Calculated properties

compound	case	theory	remark	result
gas-phase reaction Si(tBu)Cl3 → SiHCl3 + Me2C=CH2	-	ωB97M(2)//PBE0-D3(BJ)	not checked against measurements	ΔH‡ (298 K), one step 346.9 kJ/mol
gas-phase reaction SiH2I2 → SiHI + HI	-	rev-vdW-DF2//PBE0-D3(BJ)	the same calculation in ωB97M-V missed its lab check on main-group barriers; the saddle lies below the separated products	enthalpy of activation at 298 K for a single step 219.7 kJ/mol
gas-phase reaction HCl + Si(NH2)3 → H + SiCl(NH2)3	second reactant: a molecular model of a K centre, which is a threefold Si with an unpaired electron; surface modeled: silicon nitride	ωB97M-V//ωB97X-D3(BJ)	not checked against measurements	enthalpy of the doublet transition state relative to the separated reactants at 298 K 31.2 kJ/mol
SiF4 + CH3 → SiF3 + CH3F (abstraction, gas phase)	-	PBE0-D3(BJ)//ωB97X-D3(BJ)	the same calculation in ωB97M-V missed its lab check on activation energies	enthalpy of the doublet transition state relative to the separated reactants at 298 K 254.8 kJ/mol
the gas-phase reaction Al(N(CH3)2)2(hfac) → AlH(N(CH3)2)(hfac) + CH3NCH2	hfac: hexafluoroacetylacetonate	ωB97M(2)//PBE0-D3(BJ)	the same calculation in ωB97M-V missed its lab check on main-group barriers	enthalpy of activation at 298 K for a single step 221.8 kJ/mol
gas-phase reaction HfCp2Me2 + NH3 → HfCp2Me(NH2) + CH4	-	ωB97M(2)//PBE0-D3(BJ)	not checked against measurements; the barrier from the reactants' complex may be much higher	apparent enthalpy barrier of the single step at 298 K, relative to infinitely separated reactants 79.5 kJ/mol
gas-phase reaction Hf(OMe)4 + NH3 → Hf(NH2)(OMe)3 + MeOH	-	ωB97M-V//PBE0-D3(BJ)	not checked against measurements; the saddle lies below the separated products; the barrier from the reactants' complex may be much higher	apparent enthalpy barrier of the single step at 298 K, relative to infinitely separated reactants 35.2 kJ/mol; ΔG‡ (298 K, 1 bar), one step, relative to separated reactants 78 kJ/mol; ΔG‡ (500 K, 1 bar), one step, relative to separated reactants 106 kJ/mol; ΔG‡ (700 K, 1 bar), one step, relative to separated reactants 133 kJ/mol
gas-phase protolysis MoCp(CO)2(NO) + CH3OH → Mo(CH3O)(CO)2(NO) + CpH	-	PW6B95-D3(BJ)//ωB97X-D3(BJ)	the same calculation in ωB97M-V missed its lab check on activation energies; the saddle lies below the separated products	activation enthalpy at 298 K relative to the separated reactants on the singlet surface 131.6 kJ/mol
gas-phase reaction AlH(CH3)Br → Al(CH3) + HBr	-	ωB97M-V//PBE0-D3(BJ)	this method missed its lab check on main-group barriers	enthalpy of activation at 298 K for a single step 281.0 kJ/mol
bimolecular gas-phase exchange SnCl4 + SiH2Cl2 → SnHCl3 + SiHCl3	-	ωB97M-V//ωB97X-D3(BJ)	not checked against measurements	activation enthalpy at 298 K relative to the separated reactants on the singlet surface 131.4 kJ/mol
gas-phase reaction SiH2(CH3)2 → SiHCH3 + CH4	-	CCSD(T)//PBE0-D3(BJ)	the same calculation in ωB97M-V missed its lab check on main-group barriers	enthalpy of activation at 298 K for a single step 308.4 kJ/mol
gas-phase oxidative addition IrCp(CO) + H2 → IrH2Cp(CO)	-	PBE0-D3(BJ)//ωB97X-D3(BJ)	the same calculation in ωB97M-V missed its lab check on activation energies; strong spin-orbit coupling is left out	activation enthalpy ΔH‡ at 298 K for the triplet pathway from isolated reactants 39.9 kJ/mol
gas-phase reaction Zr(OMe)3(OEt) → ZrH(OMe)3 + MeCHO	-	r²SCAN-D4//ωB97M-V	not checked against measurements; the saddle lies below the separated products	ΔH‡ (298 K), one step 194.2 kJ/mol
the gas-phase ligand exchange SiBr4 + BH3 → SiHBr3 + BH2Br	-	CCSD(T)//ωB97X-D3(BJ)	not checked against measurements; its basis overbinds saddles with such heavy atoms, so the barrier is probably too low	activation enthalpy at 298 K relative to the separated reactants on the singlet surface 59.9 kJ/mol
gas-phase reaction Zn(C2H5)(dmap) → ZnH(C2H5) + CH3N(CH3)CH2C(CH3)O	dmap: 1-dimethylamino-2-propoxide	r²SCAN-D4//PBE0-D3(BJ)	the same calculation in ωB97M-V missed its lab check on main-group barriers; the saddle lies below the separated products	enthalpy of activation at 298 K for a single step 129.2 kJ/mol
gas-phase reaction Al(iPr-amd)(C2H5)2 → Al(CH3CH(CH3)NC(CH2)NCH(CH3)CH3)(C2H5) + C2H6	iPr-amd: N,N'-diisopropylacetamidinate	PBE0-D3(BJ)	the same calculation in ωB97M-V missed its lab check on main-group barriers	enthalpy of activation at 298 K for a single step 240.6 kJ/mol; activation entropy ΔS‡ at 298 K, 1 bar, one step -32 J/(mol K)
gas-phase reaction HfCp2Cl2 + Si(OH)2(OSiH3)2 → Hf(OSi(OH)(OSiH3)2)CpCl2 + CpH	second reactant: a molecular model of a geminal silanol; surface modeled: silica	r²SCAN-D4//ωB97X-D3(BJ)	not checked against measurements	activation enthalpy at 298 K relative to the separated reactants on the singlet surface 21.7 kJ/mol
gas-phase reaction MoO2(acac)2 + NH3 → MoO2(NH2)(acac) + Hacac	acac: acetylacetonato	r²SCAN-D4//ωB97M-V	not checked against measurements; the saddle lies below the separated products; the barrier from the reactants' complex may be much higher	apparent enthalpy barrier of the single step at 298 K, relative to infinitely separated reactants 19.9 kJ/mol
gas-phase reaction Ge(hfac)2 + H2O → Ge(OH)(hfac) + Hhfac	hfac: hexafluoroacetylacetonato	ωB97M-V//PBE0-D3(BJ)	not checked against measurements; the saddle lies below the separated products; the reactants first form a complex; the barrier from the reactants' complex may be much higher	apparent enthalpy barrier of the single step at 298 K, relative to infinitely separated reactants -3.2 kJ/mol; ΔG‡ (298 K, 1 bar), one step, relative to separated reactants 44 kJ/mol; ΔG‡ (500 K, 1 bar), one step, relative to separated reactants 76 kJ/mol; ΔG‡ (700 K, 1 bar), one step, relative to separated reactants 109 kJ/mol
gas-phase reaction SiI3OH → SiI2O + HI	-	CCSD(T)//PBE0-D3(BJ)	the same calculation in ωB97M-V missed its lab check on main-group barriers; the saddle lies below the separated products	enthalpy of activation at 298 K for a single step 224.0 kJ/mol
the gas-phase abstraction VOCl3 + H → VOCl2 + HCl	-	PBE0-D3(BJ)//ωB97X-D3(BJ)	the same calculation in ωB97M-V missed its lab check on activation energies; a lower saddle may exist	enthalpy of the doublet transition state relative to the separated reactants at 298 K 6.5 kJ/mol
the gas-phase reaction Al(NEtMe)3 + H2S → Al(NEtMe)2(SH) + HNEtMe	-	PBE0-D3(BJ)	not checked against measurements; the reactants first form a complex; the barrier from the reactants' complex may be much higher	apparent enthalpy barrier of the single step at 298 K, relative to infinitely separated reactants -27.2 kJ/mol; activation entropy at 298 K and 1 bar for a single step, relative to separated reactants -157 J/(mol K)
gas-phase reaction As(NMe2)3 → AsH(NMe2)2 + MeN=CH2	-	r²SCAN-D4//PBE0-D3(BJ)	not checked against measurements	ΔH‡ (298 K), one step 290.4 kJ/mol
gas-phase reaction SiCl3(CH2CH2CH3) + Si(O)(OSiH3)3 → SiCl3(CH2CHCH3) + Si(OH)(OSiH3)3	second reactant: a molecular model of a non-bridging oxygen, which is an Si-O radical; surface modeled: silica	PBE0-D3(BJ)//ωB97X-D3(BJ)	not checked against measurements; a lower saddle may exist	enthalpy of the doublet transition state relative to the separated reactants at 298 K -32.6 kJ/mol